DFT results

a B20 CrSi(001) slab (slab thickness = 4.5 Å) was studied in DFT-r2SCAN (remark: doubtful), where its mean density of states in a window of roughly ±0.2 eV centred on EF equals 0.466 states/eV per atom.
Within DFT-PBEsol, hexagonal Eu2AgCuP2 (space group P-6m2) is found to have a mean density of states in a window of roughly ±0.4 eV centred on EF of 1.167 states/eV per atom, a spin polarisation of the electronic states near the Fermi level of 81.36 % and a maximum local spin moment of 6.548 Bohr magnetons.
A 2D sheet of rhombohedral PbBi2Se4 (space group R-3m) (2 layers thick) was studied in r2SCAN+rVV10, where its calculated energy gap equals 0.71 eV. Experiment gives bulk PbBi2Se4 (R-3m) a band gap of 0.32 eV.
Within DFT (LDA), a tetragonal Li4RhH4(001) slab (space group I4/m) (slab thickness = 8.1 Å) is found to have a mean density of states in a window of roughly ±0.2 eV centred on EF of 0.178 states/eV per atom.
The (001) surface of RuNiSi2 (space group P21) (4.6 Å film) was studied in DFT-PBE (remark: doubtful: it includes the strain energy of another functional's geometry), where its surface energy per unit area equals 1.74 J/m2.
Within PET-OMat-S (machine-learned potential), neutral Al_Rh in cubic RhAl3 (space group Pm-3m) (in the rhodium-rich limit, using a cell of 32 atoms) is found to have a defect formation enthalpy ΔHf of 3.17 eV.
orthorhombic SnSiO4 (space group Fmmm) was studied in DFT-PBE (remark: doubtful), where its orientationally averaged effective hole mass (harmonic average) equals 1.573 mₑ.
A 2D sheet of orthorhombic SnSe (space group Pnma) (2 layers thick) was studied in rev-vdW-DF2 (remark: doubtful), where its cleavage energy equals 0.48 J/m2.
Si3C (space group R3m) was studied in GFN1-xTB (tight binding), where its mean density of states in a window of roughly ±0.4 eV centred on EF equals 0.116 states/eV per atom.
Within RPBE+D3, a wurtzite MgSe(10-10) slab (slab thickness = 11.0 Å) is found to have a valence band maximum below the vacuum level of 6.27 eV.
tetragonal TiVO4 (space group P-42_1m) was studied in DFT-PBE, where its formation energy per atom equals -2.68 eV per atom.
The (11-20) surface of Ge5Si (space group P3m1) (8.1 Å film, hydrogen-capped) was studied in RPBE, where its calculated energy gap equals 1.11 eV.
A 2D sheet of tetradymite-type Sb2SeTe2 (1-layer slab) was studied in DFT-HSE06, where its valence band maximum below the vacuum level equals 5.12 eV.
Within WC, L10 CuPd (remark: doubtful) is found to have a mean density of states in a window of roughly ±0.4 eV centred on EF of 0.683 states/eV per atom.
The (11-20) surface of alpha-alane (AlH3) (slab thickness = 8.8 Å) was studied in DFT-HSE06, where its valence band maximum below the vacuum level equals 7.23 eV.
a D019 Ti3In(0001) slab (space group P6_3/mmc) (slab thickness = 4.7 Å) was studied in DFT-r2SCAN, where its mean density of states in a window of roughly ±0.2 eV centred on EF equals 2.050 states/eV per atom.